HSE predicts that TlSrYCl6 (P-31c) has a calculated Eg^dir of 5.43 eV, a calculated SOC-corrected band gap of 5.05 eV and a calculated minimum direct band gap with spin-orbit coupling of 5.05 eV.
r²SCAN gives Pd2GaAl (P21) a bare plasma frequency ωpl of 4.30 eV, a Fermi-surface rms average of vF of 6.48 ×10⁵ m/s, a bulk resistivity × electron mean free path of 18.0 ×10⁻¹⁶ Ω m², a smallest principal plasma frequency of 4.21 eV, an ωp,max of 4.38 eV and a resistivity scaling figure of merit ρλ for the best axis of 17.4 ×10⁻¹⁶ Ω m².
r²SCAN predicts that Th2Cu4GaSi3 (P-4m2) has a Vzz at the Th nucleus of 14.1 ×10²¹ V/m², a thorium electric field gradient (EFG) asymmetry parameter of 0.42, an abs(CQ) for Th of 1058 MHz, a highest Th NQR frequency of 307 MHz, a Vzz at the Ga nucleus of -9.99 ×10²¹ V/m² and a gallium electric field gradient (EFG) asymmetry parameter of 0.00.
r²SCAN predicts that intermetallic Sc4CoRu (I422) has a slope of ln(magnetic moment) vs. ln(volume) of 9.13 and a K of 88.2 GPa.
r²SCAN gives intermetallic MgZrNi2 (Fm-3m) a cell volume per atom of 15.0 Å3/atom.
r²SCAN gives RhPt2Zn8 (Immm) an imaginary part of the interband dielectric function at 0.5 eV of 66, an imaginary part of the interband dielectric function at 0.75 eV of 39, an imaginary part of the interband dielectric function at 1 eV of 20, an imaginary part of the interband dielectric function at 1.25 eV of 19, an imaginary part of the interband dielectric function at 1.5 eV of 18 and an imaginary part of the interband dielectric function at 2 eV of 15.
r²SCAN predicts that intermetallic NiPd4Au2 (Cmmm) has a worst-axis ρ0λ of 16.6 ×10⁻¹⁶ Ω m².
r²SCAN gives intermetallic Mg6Pd2Sn (Immm) a real part ε1 of the complex permittivity for 633 nm light of -18 and an imaginary relative permittivity (2nk) at 633 nm of 18.